Calculated properties

In$_{2}$O$_{3}$(110) (space group C2/m), slab thickness = 12.7 Å | PBE+D4 | EA: 5.0 eV; vs experimental value: In2O3 (Ia-3): electron affinity = 4.5 eV
ordered Mg$_{0.5}$Cd$_{0.5}$SnO$_{3}$ (space group Pmc2$_{1}$) | SevenNet-0 (machine-learned potential) | E$_{f}$: -1.7 eV atom⁻¹
FeB-type HfSi(100), slab thickness = 10.3 Å | GGA-PBEsol | average nearest-neighbour interatomic distance: 2.538 Å | slab thickness d between the centres of the outermost atoms: 8.610 Å | min. internuclear distance: 2.419 Å
beta-PtI$_{2}$(001), slab thickness = 6.7 Å | LDA | EA: 5.2 eV
Na2PdC2 (space group P-3m1), P substituting for C, 1 in 12 | SevenNet-0 (machine-learned potential) | substitution energy E$_{sub}$: 1.0 eV
Ta2CS (space group R-3m), (11-20) surface, 8.1 Å film | GGA-PBEsol | surface energy: 2.3 J m-2
Bi$_{2}$Te$_{2}$Se (space group R-3m), neutral selenium-on-bismuth antisite, 35-atom supercell | PBE+D3(BJ) (remark: doubtful: the moment doesn't fit the electron count, so bands are partly filled on this k-mesh) | net magnetic moment of the simulation cell (spin only): 0.748 μB | maximum spin magnetic moment on a single atom: 0.129 μB
ordered Ge$_{0.2}$Si$_{0.8}$ (space group Imma), indium at the germanium position, sublattice concentration 1/6 | GGA-PBE | a-axis length: 3.911 Å | b lattice parameter: 3.909 Å | unit cell dimension c: 27.93 Å | doped-site bond distance d$_{avg}$, averaged over the 4 nearest neighbours: 2.556 Å | relative change in volume per atom: 1.644 %
rock salt YSb(001) (space group Fm-3m), slab thickness = 6.1 Å | SevenNet-0 (machine-learned potential) | surface energy: 0.5 J m-2
MoN (space group P63/mmc), (10-10) surface, 12.4 Å film | r²SCAN+rVV10 | density of states N(E) averaged over approximately E$_{F}$ ± 0.2 eV: 0.500 states/eV per atom
BN (space group P-6m2), ultrathin sheet, 1L | GGA-PBEsol (remark: doubtful: it includes the strain energy of another functional's geometry) | energy of cleavage: 0.0 J m-2
Al$_{6}$As$_{3}$PSb$_{2}$ (space group C2) | PET-OMat-S (machine-learned potential) | compression modulus: 62 GPa